KS8V6 [No. 147] by r2SCAN => formation energy -1.3 eV atom⁻¹
Li3Pd2Tl4 [No. 164] by r2SCAN => formation energy -0.3 eV atom⁻¹
B2C2Zr3 [No. 166] by PBEsol => formation energy -1.0 eV atom⁻¹
WSe2 [P-6m2] by HSE06+D3 => formation energy -0.6 eV atom⁻¹ [experiment: WSe2 (P63/mmc): formation enthalpy -0.6571 eV/atom (298.15 K, third-law evaluation of vapour pressures at 1173-1423 K, uncertainty 10 kJ/mol, Knudsen effusion)]
Be3In2Te4 [No. 119] by r2SCAN => formation energy -0.3 eV atom⁻¹
Al2CaGe2Zn2 [No. 187] by r2SCAN => formation energy -0.3 eV atom⁻¹
AlGa2P3 [No. 119] by r2SCAN => formation energy -0.6 eV atom⁻¹
KLiNaP7 [No. 19] by r2SCAN => formation energy -0.4 eV atom⁻¹
Cl2F2Rb2Sn [No. 62] by r²SCAN+rVV10 => formation energy -2.3 eV atom⁻¹
AlGaLa2O6 [No. 148] by r2SCAN => formation energy -3.3 eV atom⁻¹
Al6Ga [No. 57] by r2SCAN => formation energy 0.1 eV atom⁻¹
Al3Ga3Os4Ru5Si9 [No. 2] by r2SCAN => formation energy -0.6 eV atom⁻¹
MgAl2Te4 [P-42m] by r²SCAN+rVV10 => formation energy -0.7 eV atom⁻¹
La3ORh [No. 62] by r2SCAN => formation energy -1.6 eV atom⁻¹
FMo2O3 [No. 4] by r2SCAN => formation energy -2.1 eV atom⁻¹
Al4Ba [No. 139] by r2SCAN => formation energy -0.3 eV atom⁻¹ [experiment: formation enthalpy -28 kcal/mol (298 K)]